At the r²SCAN+U level, MnReF6 in I4/m, #87 shows a ΔHf of -2.58 eV atom⁻¹.
At the DFT (PBE) level, Ba2LuPaO6 in Fm-3m shows a ΔHf of -3.33 eV atom⁻¹.